Calculations on SnFBr (P21/m, No. 11) with r²SCAN+rVV10 yield an average spacing between neighboring layers of 5.489 Å.
Calculations on Ga5AlAg12 (P-62m, No. 189) with HSE yield a V/N of 17.0 Å³/atom.
With r²SCAN, we obtain for the (100) face of Zn3Cu2 (Fdd2, No. 43) (4.3 Å film) a mean distance to the closest neighbouring atom of 2.458 Å, a geometric slab thickness excluding atomic radii of 2.591 Å and a smallest interatomic separation of 2.454 Å.
Calculations on Sr-site Y (Y_Sr) in NbSrNO2 (P4mm, No. 99) (1 in 8) with PET-OMAD-S (machine-learned potential) yield a substitution energy E_sub of -0.35 eV.
With r²SCAN+SOC, we obtain for the (10-10) face of InAu (P63/mmc, No. 194) (14.9 Å film) (remark: doubtful) a density of electronic states g(E) within roughly 0.2 eV on either side of the Fermi level of 0.386 states/eV per atom.
Calculations on a neutral Ga vacancy (site 1 of 2) in Ga2AlN3 (C2221) (48-atom cell, from the pure elements) with r²SCAN+D3(BJ) yield a formation energy of 7.68 eV.
With r²SCAN, we obtain for CdCu2SiSSe3 (Cm, No. 8) a V/N of 21.5 Å³/atom.
With r²SCAN, we obtain for a neutral Pt vacancy in MgScPtCu (F-43m) (32-atom cell, from the pure elements) a formation energy of 2.89 eV.